hybrid DFT (HSE06) gives the point defect W_Ga in beta-gallium oxide [C2/m, No. 12] (charge 0, spin 3/2, on the Ga site with 6 O at a mean 2.00 Å, about Cs symmetry, nucleus: Ga with 4 O at 1.83 to 1.87 Å, 3.43 Å from the atom with the most spin, mean of 2 alike) (remark: the isotropic part lacks core polarization) a smallest-magnitude principal value of the ⁶⁹Ga hyperfine tensor of 14.1 MHz, a ⁶⁹Ga A-tensor eigenvalue of intermediate magnitude of 14.4 MHz and a ⁶⁹Ga principal hyperfine coupling constant (largest in magnitude) of 16.3 MHz.
hybrid DFT (HSE06) gives a B_Ga-Be_Ga pair in gallium nitride (charge 0, spin 1/2, about Cs symmetry, nucleus: Ga with 4 N at 1.94 to 1.98 Å, 4.02 Å from the atom with the most spin, mean of 2 alike) (remark: the isotropic part lacks core polarization) a smallest-magnitude principal value of the ⁶⁹Ga hyperfine tensor of 0.68 MHz, a ⁶⁹Ga A-tensor eigenvalue of intermediate magnitude of 1.01 MHz and a ⁶⁹Ga principal hyperfine coupling constant (largest in magnitude) of 8.56 MHz.